DFT results

L12 Pt3Ni in Pm-3m
functional: r2SCAN
ρ_calc: 18.70 g/cc
mean distance to the closest neighbouring atom: 2.724 angstrom
a-axis lattice constant: 3.852 angstrom
average Ni-site bond length (12 nearest neighbors): 2.724 angstrom

NbTiHf2N4 in P3m1
functional: PBEsol
mean density of states in a window of roughly ±0.2 eV centred on E_F: 0.382 states/eV per atom
modulus of rigidity (Hill average): 163.1 GPa
polycrystalline Young's modulus (Hill): 412.5 GPa
elastic modulus C11: 548.5 GPa
elastic modulus C12: 162.5 GPa
elastic modulus C13: 154.8 GPa

Na4Br3F in Pm-3m
functional: PBEsol
average ε_∞: 2.672
mean long-wavelength refractive index: 1.635
linear birefringence (e-ray index minus o-ray index): 0.000

GaInAg in Ima2
functional: LDA
average volume per atom: 19.3 Å³ per atom

GaAg2YSi in Cmcm
functional: r2SCAN
mean Ga–neighbor distance (5 nearest neighbors): 2.554 angstrom

Be2Cd3STe4 in Imm2, at 6 GPa
functional: HSE06
calculated minimum direct energy gap: 2.053 eV

TiCu2Al in Fm-3m, +3% uniaxial strain along [110], other dimensions held
functional: PET-OMat-S (machine-learned potential)
strain-induced change in total energy: 8.397 meV per atom
uniaxial stress σ (positive in tension): 6.397 GPa

NiC2N2Se2 in C2/m
functional: r2SCAN+rVV10
harmonic mean of the directional hole effective masses: 0.655 m0
maximum zone-centre phonon frequency ω_max of the modelled cell: 2186 1/cm
maximum spin magnetic moment on a single atom: 1.445 μ_B

Y2Co3Al in R-3m
functional: HSE06
lowest zone-center optical phonon frequency (negative if imaginary): 76.29 1/cm

GaIn3S3Se3 in R3, -3% biaxial strain in the (0001) plane, other dimensions held
functional: PBEsol
remark: without LO-TO splitting
highest optical phonon frequency at Γ: 319 1/cm

Sn2Au in Fm-3m
functional: PET-OMat-S (machine-learned potential)
lowest zone-center optical phonon frequency (negative if imaginary): 92.44 1/cm

K2TeI4 in I4/mmm
functional: BEEF-vdW
lowest zone-center optical phonon frequency (negative if imaginary): 21.89 1/cm

CoZn3N in P4/mmm, +2% uniaxial strain along [001], other dimensions held
functional: PBEsol+DMFT
largest long-lived d-shell local moment in the paramagnetic state: 0.486 μ_B
maximum equal-time d-shell moment: 1.456 μ_B
quasiparticle mass enhancement: 1.761

AlInAsSb in Pmm2, at 2 GPa
functional: HSE06
calculated minimum direct energy gap: 0.950 eV

HgMgNa2F6 in R3, +1% uniaxial strain along [1-100]
functional: evGW0@r2SCAN
calculated minimum direct energy gap: 7.142 eV

ScAlN2 in P-4m2, -1% biaxial strain in the (110) plane
functional: PBEsol on HSE06 bands+SOC
remark: doubtful
electron mobility averaged over all directions at 300 K: 334.8 cm² V⁻¹ s⁻¹
average in-plane electron mobility at 300 K (strain plane): 328.1 cm² V⁻¹ s⁻¹
μ_e,⊥(300 K) along the strain-plane normal: 348.2 cm² V⁻¹ s⁻¹